formula; symmetry; functional; r2SCAN molecular adsorption energy of H2S [eV]
BiPd5RhMg5 (001) surface; P4/nmm; r2SCAN; -0.17